Cu3 Po4 Ta1 [P-43m, no. 215] / HSE06 / calculated minimum direct band gap 1.98 eV / calculated band gap with SOC 1.02 eV / calculated direct band gap with SOC 1.71 eV
C8H17NO2 [P2_1, no. 4] / r2SCAN+rVV10 / calculated minimum direct band gap 5.45 eV
F9 Pb1 Rb3 Zn2 [P-3m1, no. 164] / HSE06 / calculated minimum direct band gap 6.11 eV / calculated band gap with SOC 5.10 eV / calculated direct band gap with SOC 5.59 eV
manganous fluoride [Pa-3, no. 205] / HSE06 / calculated minimum direct band gap 4.69 eV [experiment: MnF2 (rutile, P42/mnm): band gap 9.0 eV]
Ba1 Mg1 O7 Si2 Sr1 [P2_1, no. 4] / HSE06 / calculated minimum direct band gap 6.43 eV / calculated band gap with SOC 6.30 eV
Cl8 Li1 Na1 Y2 [Cmmm, no. 65] / HSE06 / calculated minimum direct band gap 5.27 eV / calculated band gap with SOC 5.27 eV
Br1 N3 Nd6 S4 [Pnma, no. 62] / HSE06 (remark: 4f levels left out) / calculated minimum direct band gap 2.40 eV
Cu1 O2 Rb1 [Cmcm, no. 63] / GW (G0W0 from r2SCAN) / calculated minimum direct band gap 3.68 eV / quasiparticle renormalization factor Z at the VBM 0.69 / Z factor at the conduction band edge 0.71 / calculated band gap with SOC 3.29 eV / calculated direct band gap with SOC 3.67 eV
Cl1 Cu1 H3 N1 [I2_13, no. 199] / HSE06 / calculated minimum direct band gap 4.50 eV / calculated band gap with SOC 3.65 eV
Br3 Cl3 Cs1 Nb1 [R3m, no. 160] / HSE06 / calculated minimum direct band gap 2.52 eV / calculated band gap with SOC 2.44 eV
Ag1 Na3 Np3 S8 [R-3m, no. 166] / HSE06 / calculated minimum direct band gap 1.38 eV
Mo2 O8 Pb1 Sr1 [I-4m2, no. 119] / HSE06 / calculated minimum direct band gap 4.99 eV / calculated band gap with SOC 4.70 eV / calculated direct band gap with SOC 4.79 eV
Cl4 Fe1 Mn1 [C2/m, no. 12] / HSE06 / calculated minimum direct band gap 3.30 eV
Cl6 Tl3 Y1 [C2, no. 5] / HSE06 / calculated minimum direct band gap 4.63 eV / calculated band gap with SOC 4.35 eV / calculated direct band gap with SOC 4.35 eV
N2 Pa1 Sb1 Th1 [I4mm, no. 107] / HSE06 / calculated minimum direct band gap 0.66 eV / calculated band gap with SOC 0.35 eV / calculated direct band gap with SOC 0.38 eV
Nd3NiGaS7 [P63] / r2SCAN (remark: 4f levels left out) / calculated minimum direct band gap 1.73 eV